Within harmonic transition-state theory on r2SCAN+rVV10//rev-vdW-DF2, the elementary step CpAl(N(CH₃)₂)2* → CpAl(N(CH₃)₂)* + N(CH₃)₂* over RuAl(110) with mixed Al/Ru termination (remark: the same calculation in rev-vdW-DF2 missed its lab check on barriers; the slab's lower magnetic state isn't used) is found to have a log10 of the probability of reaction per surface impingement from the gas at 300 °C of 0.0. the splitting of surface-bound Si₂H₆ into 2 surface-bound SiH₃ fragments on molybdenum(321) with a pre-existing bromine coverage of 6.3 atoms per nm² (1.11 nm² cell) was studied in harmonic transition-state theory on RPBE//rev-vdW-DF2 (remark: the barrier may be far too high, as the path may not begin at the reactant's lowest pose; the layer rearranges into a higher form than its reference, and a lower one may exist; only an estimate, as no saddle converged), where its decadic logarithm of the reactive sticking coefficient at 300 °C in the absence of blocking by the layer equals -12.1. the reaction Ru(C6H6)(tmm)* → Ru(tmm)* + C6H6* on Ru(0001) precovered with 7.5 NH per nm² (1.59 nm² cell, tmm: trimethylenemethane) was studied in harmonic transition-state theory on r2SCAN+rVV10//rev-vdW-DF2 (remark: the same calculation in rev-vdW-DF2 missed its lab check on clean surfaces' barriers; the layer has a lower arrangement that the search missed; the path may rise further; any barrier to entering the layer is left out; only an estimate, as no saddle converged; may be too fast, as any rise to the separated fragments isn't counted), where its decadic logarithm of the reactive sticking coefficient at 300 °C in the absence of blocking by the layer equals -1.8. the reaction Cu(P(CH3)3)(acac)* → Cu(CH3C(O)CHC(CH2)O)(P(CH3)3)* + H* on Al-terminated θ-CuAl2(001) precovered with 1.6 acac per nm² (1.83 nm² cell, acac: acetylacetonate) was studied in harmonic transition-state theory on r2SCAN+rVV10//rev-vdW-DF2 (remark: the same calculation in rev-vdW-DF2 missed its lab check on clean surfaces' barriers; the surface itself rearranges; any barrier to entering the layer is left out; may be too fast, as any rise to the separated fragments isn't counted), where its decadic logarithm of the reactive sticking coefficient at 300 °C in the absence of blocking by the layer equals 0.0. the reaction Ni(CH2CHCH2)(Cp)* → Ni(CH2CHCH2)* + (Cp)* on Si-terminated NiSi2(111) precovered with 5.2 CH2CHCH2 per nm² (1.15 nm² cell) was studied in harmonic transition-state theory on RPBE//rev-vdW-DF2 (remark: counts from the reactant's rearranged layer; the top may be too high, as its layer is in a higher form than the reactant's; the search may have missed a lower arrangement of the layer; a lower path may have been missed; only an estimate, as no saddle converged; may be too fast, as any rise to the separated fragments isn't counted), where its decadic logarithm of the reactive sticking coefficient at 300 °C in the absence of blocking by the layer equals -53.2. the reaction AlH(CH₃)₂* → AlH(CH₃)* + CH₃* on Al/Ir-terminated IrAl(110) precovered with 9.8 F per nm² (1.02 nm² cell) was studied in harmonic transition-state theory on rev-vdW-DF2 (remark: this method missed its lab check on clean surfaces' barriers; the layer has a lower arrangement that the search missed; the saddle has no imaginary mode on a rigid slab; the surface itself rearranges; the layer rearranges into a higher form than its reference, and a lower one may exist; the search may have missed a lower arrangement of the layer; may include a further rebuilding of the surface), where its decadic logarithm of the reactive sticking coefficient at 300 °C in the absence of blocking by the layer equals 0.0. the loss of one H atom from adsorbed Rh(CH₂CHCH₂)₃ to the Rh(111) surface, leaving Rh(CH₂CHCH₂)₂(CH₂CHCH)* and H*, at an oxygen precoverage of 10.2 atoms per nm² (1.57 nm² cell) was studied in harmonic transition-state theory on r2SCAN+rVV10//rev-vdW-DF2 (remark: the same calculation in rev-vdW-DF2 missed its lab check on clean surfaces' barriers; any barrier to entering the layer is left out; the slab's lower magnetic state isn't used; may be too fast, as any rise to the separated fragments isn't counted), where its decadic logarithm of the reactive sticking coefficient at 300 °C in the absence of blocking by the layer equals 0.0. Ir(CH₂CHCH₂)₃_ads → Ir(CH₂CHCH₂)₂_ads + CH₂CHCH₂_ads on the Ir(111) slab (areal density of preadsorbed CH₂CHCH₂ = 1.9 nm⁻²) (1.61 nm² cell) was studied in harmonic transition-state theory on RPBE//rev-vdW-DF2 (remark: any barrier to entering the layer is left out; may be too fast, as any rise to the separated fragments isn't counted), where its decadic logarithm of the reactive sticking coefficient at 300 °C in the absence of blocking by the layer equals -17.7. Within harmonic transition-state theory on rev-vdW-DF2, dissociation of adsorbed Si₂Cl₆ into 2 SiCl₃* on Si-terminated Mo₃Si(110) precovered with 3.0 PF₃ nm⁻² (1.35 nm² cell) (remark: this method missed its lab check on clean surfaces' barriers; the layer rearranges into a higher form than its reference, and a lower one may exist; any barrier to entering the layer is left out; only an estimate, as no saddle converged; may be too fast, as any rise to the separated fragments isn't counted) is found to have a decadic logarithm of the reactive sticking coefficient at 300 °C in the absence of blocking by the layer of -5.2. the reaction Si2Cl6* → SiCl2SiCl3* + Cl* on Si-terminated CoSi2(111) precovered with 2.7 (EtCp) per nm² (1.49 nm² cell) was studied in harmonic transition-state theory on RPBE//rev-vdW-DF2 (remark: the barrier may be too high, as the path starts above the reactants' lowest state; the layer rearranges into a higher form than its reference, and a lower one may exist; the barrier may be too low, as DFT didn't follow the whole path; may be too fast, as any rise to the separated fragments isn't counted), where its decadic logarithm of the reactive sticking coefficient at 300 °C in the absence of blocking by the layer equals -30.9. Within harmonic transition-state theory on optB88-vdW//rev-vdW-DF2, NbI₅(ads) → NbI₄(ads) + I(ads) on NbSi₂(101̄2) (Si termination, Si precoverage 13.7 nm⁻²) (1.53 nm² cell) (remark: the same calculation in rev-vdW-DF2 missed its lab check on clean surfaces' barriers; the layer has a lower arrangement that the search missed; the barrier may be too high, as the path starts above the reactants' lowest state; no saddle was found on the path; may be too fast, as any rise to the separated fragments isn't counted) is found to have a log10 of the probability of reaction per surface impingement from the gas at 300 °C of 0.0. Within harmonic transition-state theory on RPBE//rev-vdW-DF2, the reaction Ni(Me-amd)2* → Ni(CH3NC(CH3)NCH2)(Me-amd)* + H* on Al/Ni-terminated NiAl(110) precovered with 12.2 Al per nm² (1.64 nm² cell, Me-amd: N,N'-dimethylacetamidinate) (remark: the surface itself rearranges; may be too fast, as any rise to the separated fragments isn't counted) is found to have a log10 of the probability of reaction per surface impingement from the gas at 300 °C of 0.0. Within harmonic transition-state theory on optB88-vdW//rev-vdW-DF2, the reaction AlH(CH3)2* → AlH(CH3)* + CH3* on Al-terminated Al3Ti(110) precovered with 6.4 I per nm² (1.4 nm² cell) (remark: the same calculation in rev-vdW-DF2 missed its lab check on clean surfaces' barriers; the layer has a lower arrangement that the search missed; the surface itself rearranges; counts from the reactant's rearranged layer; any barrier to entering the layer is left out) is found to have a decadic logarithm of the reactive sticking coefficient at 300 °C in the absence of blocking by the layer of -2.4. Within harmonic transition-state theory on RPBE//rev-vdW-DF2, SiH₃CH₃* → CH₃* + SiH₃* on Br-precovered, Si-terminated TaSi₂(101̄2) (7.9 Br/nm²) (1.53 nm² cell) (remark: the layer has a lower arrangement that the search missed; the surface itself rearranges; the layer rearranges into a higher form than its reference, and a lower one may exist; may include a further rebuilding of the surface) is found to have a decadic logarithm of the reactive sticking coefficient at 300 °C in the absence of blocking by the layer of -48.4. Within harmonic transition-state theory on optB88-vdW//rev-vdW-DF2, the reaction SiH2I2* → SiHI2* + H* on Ru/Si-terminated CsCl-type RuSi(110) precovered with 7.2 Cl per nm² (0.97 nm² cell) (remark: the same calculation in rev-vdW-DF2 missed its lab check on clean surfaces' barriers; the surface itself rearranges; the layer rearranges into a higher form than its reference, and a lower one may exist; any barrier to entering the layer is left out) is found to have a decadic logarithm of the reactive sticking coefficient at 300 °C in the absence of blocking by the layer of -6.8. Al(CH₃)₃* → Al(CH₃)₂* + CH₃* on F-precovered, Al-terminated Al₃Ta(110) (15.1 F/nm²) (1.4 nm² cell) was studied in harmonic transition-state theory on rev-vdW-DF2 (remark: this method missed its lab check on clean surfaces' barriers; the layer has a lower arrangement that the search missed; the surface itself rearranges; counts from the reactant's rearranged layer; the top may be too high, as its layer is in a higher form than the reactant's; the search may have missed a lower arrangement of the layer; may include a further rebuilding of the surface; the path may rise further; any barrier to entering the layer is left out; only an estimate, as no saddle converged; may be too fast, as any rise to the separated fragments isn't counted), where its decadic logarithm of the reactive sticking coefficient at 300 °C in the absence of blocking by the layer equals -1.2.